| formula | system | theory | remark | result |
|---|---|---|---|---|
| SiF4/Ir(211) adsorption system | - | optB88-vdW//rev-vdW-DF2 | the same calculation in rev-vdW-DF2 missed its lab check | adsorption energy (negative if bound) -0.33 eV; formation energy (against HF(g), SiH4(g) and H2(g)) -5.69 eV |
| Cu_4/ML-WSe2 (ML = monolayer) | no chemical reaction with the support | DFT-PBEsol | the same calculation in r2SCAN+rVV10 missed its lab check | energy of the heaped or upright form less the flat-lying form 0.00 eV |